Calculated properties

With DFT-r2SCAN, we obtain for an O atom (bonded to 3 Ga; 2.81 Å from the defect) at an O vacancy (charge 0; the missing O was bonded to 1 Ga and 2 Zn; nearest metals Ga at 1.5 Å, Zn at 1.7 Å, Zn at 2.8 Å, In at 3.1 Å and Ga at 3.6 Å) in low-density a-InGaZnO4 (ρ = 4.75 g/cm³) (remark: such values missed their lab check; a learned potential made the glass) a nuclear quadrupole coupling constant C_Q of ¹⁷O of 5.36 MHz and an electric-field-gradient (EFG) asymmetry η of 0.66.